First-principles data

monoclinic (P21/c) Hf0.5Zr0.5O2, clamped to the polar phase's (111) plane at -2% biaxial strain, in its own lowest orientation, one quasi-random Hf16Zr16O64 cell; r2SCAN+rVV10 (remark: the monoclinic phase is strongly distorted); average dynamical charge of Hf, Born (transverse) 5.21 e; average dynamical charge of Zr, Born (transverse) 5.28 e; average dynamical charge of O, Born (transverse) -2.62 e